Simulation summary

Q: What does r2SCAN give for LuPtGa5 (space group P4/mmm)?
A: The net magnetization is 0.00 μB/atom.

Task: estimate the PBEsol result for Heusler ScCu2Ga.
Answer: net magnetization 0.00 μB/atom

Task: estimate the PBEsol result for Ta2Cr2C3 (space group C2/m).
Answer: net magnetization 0.00 μB/atom

Task: estimate the r2SCANh result for Ag16Cu8P8SeS31 (space group P1).
Answer: net magnetization 0.00 μB/atom

Q: What does r2SCAN give for orthorhombic Sc-Cu-Ga compound Sc2Cu5Ga3 (space group No. 36)?
A: The net magnetization is 0.00 μB/atom.

Q: What does r2SCAN give for triclinic lanthanum vanadium oxide (La11V4O26) (space group No. 2) (remark: the magnetic order is undecided)?
A: The net magnetization is 0.02 μB/atom.

Task: estimate the r2SCAN result for hexagonal Mg2SbN (space group No. 194).
Answer: net magnetization 0.00 μB/atom

Task: estimate the rev-vdW-DF2 result for 1T-niobium ditelluride (space group No. 164).
Answer: net magnetization 0.00 μB/atom

Q: What does r2SCAN+rVV10 give for tetragonal Ag2CdSiO4 (space group No. 82)?
A: The net magnetization is 0.00 μB/atom.

Q: What does r2SCAN give for tetragonal silver indium tin selenide (AgInSnSe4) (space group No. 82)?
A: The net magnetization is 0.00 μB/atom.

Task: estimate the r2SCAN result for Hf2Ni21B6 (space group Fm-3m).
Answer: net magnetization 0.00 μB/atom

Task: estimate the r2SCAN result for cubic SrHfO3 (space group Pm-3m).
Answer: net magnetization 0.00 μB/atom